Calculated properties

## amorphous HfO2 surface at a coverage of 6.7 OH per nm², O atom (bonded to C, and to Hf of the surface) of intact adsorbed acetic acid, coverage 0.84 per nm²
r2SCAN on r2SCAN+rVV10 geometries results
remark: one small patch, and a learned potential made the glass
Bader charge of O (ground state): -1.25 e
Bader charge of O (with the core hole, counting its charge): -0.72 e
adsorbate's gain of Bader electrons with the core hole (which overstates the charge transfer): 0.15

## Si(100)-(2×1), with one OH and one H on each dimer, and every OH on the same side of the row, surface O atom (bonded to Si, and to Si of the adsorbate; level with the adsorbate-free surface's top heavy atom) beside the adsorbed product of the step O-H* + SiMe3(NMe2) → O-SiMe3* + HNMe2, coverage 0.85 per nm²
r2SCAN+rVV10 results
remark: the product may have lower forms
bond length O-Si: 1.64 Å
bond length O-Si (to the adsorbate): 1.66 Å

## N dangling bond bonded to two Si, close to the interface of Si4O5N2 on (001) Si, 3.7 Å into the amorphous Si4O5N2 from interface 2, total charge 0, reaction: N-H → bare N + H on a nearby anion
HISS + transition-state theory with a kT/h prefactor results
remark: one path at one site in one model; not checked against measurements
log10 of the zero-point-corrected forward rate per second (at 125 °C): -25.7
log10 of the zero-point-corrected forward rate per second (at 400 °C): -9.7
log10 of the zero-point-corrected reverse rate per second (at 125 °C): 8.6
log10 of the zero-point-corrected reverse rate per second (at 400 °C): 10.6

## ruthenium [P6_3/mmc, #194], randomly distributed B interstitials, 3.1 per 100 lattice sites
PBEsol results
density: 12.5 g/cm³
volume change from the perfect crystal with as many sites (uncertain by 0.5 points or more): 2.0 %

## clean TiN(100), Mo atom (in Cl4Mo; bonded to 4 Cl, and to N of the surface) of the adsorbed product of the step MoCl5 → MoCl4* + Cl*, coverage 0.86 per nm²
PBEsol ΔSCF on r2SCAN+rVV10 geometries results
remark: not checked against measurements; the product may have lower forms; about the mean of a spin-split line; less sure for a transition metal in a compound
core-level Mo 3d5/2 binding-energy shift (relative to Mo bonded to 6 C in gaseous hexacarbonylmolybdenum, after adding the adsorbate-free surface's work function): -3.70 eV

## amorphous In-Zn mixed oxide with a molar In-to-Zn ratio of 1:2, O atom (bonded to 1 In and 3 Zn; 3.20 Å from the defect) at an O vacancy holding one H (charge -1; as H on metal; the missing O was bonded to 1 In and 2 Zn; nearest metals Zn at 1.8 Å, Zn at 2.0 Å, In at 2.2 Å, In at 3.2 Å and Zn at 3.3 Å)
r2SCAN results
remark: not checked against measurements; a learned potential made the glass; it may ionize in a larger cell; metals trap two of the electrons, and in HSE06 such forms are almost never as stable as charge +1; without the cell's charged background, about 0.2 eV higher per unit of positive charge; with the core hole its sign may differ
initial-state O 1s binding-energy shift (relative to its element's mean in the defect-free film): 0.38 eV
initial-state O 1s binding-energy shift (relative to the same atom without the defect): 0.07 eV

## O vacancy near the amorphous Al2O3/β-Ga2O3(-201) interface, 5.0 Å into the amorphous Al2O3 from interface 1, total charge 0, reaction: the O vacancy + H2 → 2 H on its cations
RPBE results
remark: one path at one site in one model; not checked against measurements
energy of the final state relative to the neutral site alone and H2 in the gas: 0.19 eV

## cobalt monosilicide(201) slab [P2_13, #198], outer planes as cut: Co/Co/Co/Co at depths of 0.0/0.2/0.6/0.7 Å
rev-vdW-DF2 results
remark: not checked against measurements
surface energy (at mid-range chemical potentials): 3.30 J/m2
surface energy (Si-poor limit): 2.98 J/m2
surface energy (Si-rich limit): 3.61 J/m2

## c-indium(III) oxide, Li_In, C2-symmetric In site, charge -2, no free-carrier scattering, 1e20 defects/cm³
r2SCAN + T-matrix and Boltzmann transport results
remark: this method missed its lab check on dopants that give free carriers; the defect's scattering is probably a little low; the change in the bonds probably reaches beyond the atoms calculated; rough, as an atom is too loosely held to be harmonic
reduction of the lattice thermal conductivity at 300 K: 19 %
added thermal resistivity at 300 K: 17 m K/kW

## Si2N2O [Cmc21], vacancy of Si, net spin 0 μB at charge -2 and 1 μB at charge -3, in a metastable form at charge -3
HSE06 results
remark: a lower electronic state was found; the carrier changes its orbital on the way; one vibration describes it poorly; such barriers missed their lab check, and real ones can be far lower
Marcus capture barrier (electron capture at charge -2): 0.01 eV

## sapphire (aluminum oxide), La_Al, charge +2, spin 1, about C1 symmetry, nucleus: Al with 6 O at 1.84 to 1.98 Å, 1.88 Å from the atom with the most spin
PBEsol on HSE06 geometries results
remark: the isotropic part lacks core polarization
isotropic ²⁷Al hyperfine coupling a: -4.84 MHz
axial ²⁷Al hyperfine coupling b (A∥ = a + 2b): 0.28 MHz

## a-InGaZnO4 obtained at a quenching rate of 3 K ps⁻¹, O atom (bonded to 2 In, 1 Ga and 1 Zn; 3.69 Å from the defect) at an O vacancy (charge +2; the missing O was bonded to 3 In; nearest metals In at 1.9 Å, In at 2.3 Å, In at 2.3 Å, Ga at 3.0 Å and Ga at 3.5 Å)
r2SCAN results
remark: not checked against measurements; a learned potential made the glass; without the cell's charged background, about 0.2 eV higher per unit of positive charge; with the core hole its sign may differ
initial-state O 1s binding-energy shift (relative to its element's mean in the defect-free film): -0.14 eV
initial-state O 1s binding-energy shift (relative to the same atom without the defect): -0.32 eV

## diamond (carbon), Al_C, charge 0, spin 1/2, about C3v symmetry, nucleus: C with 3 C at 1.50 to 1.52 Å and 1 Al at 1.77 Å, 2.92 Å from the atom with the most spin, mean of 3 alike
PBEsol on HSE06 geometries results
isotropic ¹³C hyperfine coupling a: 1.14 MHz
axial ¹³C hyperfine coupling b (A∥ = a + 2b): 3.94 MHz
net spin on the atom (in its Voronoi cell): 0.029 electrons

## Cd1 Pb3 Zr5 [P6_3/mcm, #193], r2SCAN structure
LAK results
mean Fermi velocity: 3.34 ×10⁵ m/s

## AlN (wurtzite, overall cation-site occupancy: Mg 12.5%, Zr 12.5%, dopants in full columns along c), stress-free, Al36Mg6Zr6N48 cell
PBEsol results
remark: not checked against measurements
lattice constant a: 3.218 Å
lattice constant c: 5.002 Å

## wurtzite gallium nitride [P6_3mc, #186], Ge_N, net spin 0 μB at charge +5 and 1 μB at charge +4, in a metastable form at charge +5
r2SCAN results
remark: it has rearranged away from the named sites; the same atoms are lower as another defect; one charge is never the lowest (negative U); an unsure charge correction; one charge would lose its carrier to a band; this method missed its lab check
transition level above valence band (+5/+4): -0.61 eV
transition level below conduction band (+5/+4): 2.97 eV